{"compound": "scheelite-type CsTcO4", "space_group": "I4_1/a", "method": "hybrid DFT (HSE06)", "lattice parameter along the a axis [angstrom]": 6.093, "lattice parameter c [angstrom]": 14.21, "D_calc [g/cc]": 3.711, "average nearest-neighbor distance ⟨d_NN⟩ [angstrom]": 1.939, "shortest interatomic contact [angstrom]": 1.694}